PtRh2B2 in Cc
functional: r2SCAN meta-GGA
nearest-neighbour B–B distance: 1.99 Å
minimum rhodium–boron bond distance d_min: 2.10 Å
minimum platinum–boron bond distance d_min: 2.17 Å

GaFe4Y3O12 in I-42d
functional: HSE06 hybrid DFT
size of the largest magnetic moment inside any iron atomic sphere: 4.04 μB

In2Mg2SrBa2 in R-3m
functional: r2SCAN meta-GGA
volume: 35.1 Å^3/atom

ZnRhSc in P-62m
functional: r2SCAN meta-GGA
size of the Zn NMR quadrupolar coupling C_Q: 15.3 MHz
max. NQR freq. (Zn): 4.39 MHz

Rh2Mg5La in Immm
functional: r2SCAN meta-GGA
ρλ product along the least favorable axis: 18.6 ×10⁻¹⁶ Ω m²

Y2Pt4InSi3 in P-4m2
functional: r2SCAN meta-GGA
n(In 5p) per atom summed over filled states: 2.2
normalized first moment of the occupied In 5p projected density of states about E_F: -4.11 eV
n(Si 3p) per atom summed over filled states: 2.9
normalized first moment of the occupied Si 3p projected density of states about E_F: -4.22 eV

Tc2InBa3O9 in P63/mmc
functional: r2SCAN meta-GGA
net magnetization: 0.00 μB per atom

Sn2MnHf6 in P-62m, 119Sn Mössbauer effect
functional: r2SCAN meta-GGA
δ(Sn) relative to CaSnO3 or SnO2: 1.63 mm/s
quadrupole splitting (QS) at the Sn site: -0.65 mm/s
electric field gradient (EFG) V_zz at tin nuclei: 7.87 ×10²¹ V/m²
η of the EFG at Sn: 0.00